Q: What does PBEsol give for Sc4Ir3RhPt4Zn4 (P-43m)?
A: The formation energy per atom is -0.78 eV/atom.

Q: What does MS1 give for the lead cadmium tin telluride Pb2CdSnTe4 (#160) (remark: doubtful: it includes the strain energy of another functional's geometry)?
A: The formation energy per atom is -0.31 eV/atom.

Q: What does vdW-DF-cx give for Au6GeBi2 (#164) (remark: doubtful: it includes the strain energy of another functional's geometry)?
A: The formation energy per atom is 0.04 eV/atom.

Q: What does r²SCAN+D3(BJ) give for an ultrathin sheet of PtPdTe3S (#156) (number of layers: 1)?
A: The formation energy per atom is -0.24 eV/atom.

Q: What does rVV10 give for the calcium zirconium phosphide CaZrP (#129) (remark: doubtful: it includes the strain energy of another functional's geometry)?
A: The formation energy per atom is -0.92 eV/atom.

Task: estimate the PBEsol result for NaLi2Lu3Rh3Sb3 (#44).
Answer: formation energy per atom -0.74 eV/atom

Q: What does r²SCAN give for Rh5Si3 (Pbam)?
A: The formation energy per atom is -0.77 eV/atom.

Q: What does SevenNet-l3i5 (machine-learned potential) give for the zirconium titanium gallium carbide Zr5TiGa2C2 (#38)?
A: The formation energy per atom is -0.70 eV/atom.

Task: estimate the r²SCAN+D3(BJ) result for an ultrathin sheet of InGaSSe2 (#160) (number of layers: 1).
Answer: formation energy per atom -0.69 eV/atom

Q: What does HSE06 give for Cu3SbTe4 (#121) (remark: doubtful: it includes the strain energy of another functional's geometry)?
A: The formation energy per atom is -0.15 eV/atom.

Q: What does r²SCAN give for the hafnium vanadium oxide HfV2O6 (#12)?
A: The formation energy per atom is -2.96 eV/atom.

Q: What does PET-MAD-S 1.6 (machine-learned potential) give for Hf3Cu4Si2 (P-62m)?
A: The formation energy per atom is -0.52 eV/atom.

Task: estimate the r²SCAN result for intermetallic PdAu2Sn3 (#167).
Answer: formation energy per atom -0.26 eV/atom

Q: What does LDA give for Cu2HgSiS2Te2 (#42) (remark: doubtful: it includes the strain energy of another functional's geometry)?
A: The formation energy per atom is -0.24 eV/atom.

Q: What does r²SCAN+SOC give for Ta2PdS6 (C2/m) (remark: doubtful: it includes the strain energy of another functional's geometry)?
A: The formation energy per atom is -0.99 eV/atom.

Task: estimate the r²SCAN+D3(BJ)-ATM result for KTlSe2 (I4/mcm).
Answer: formation energy per atom -0.82 eV/atom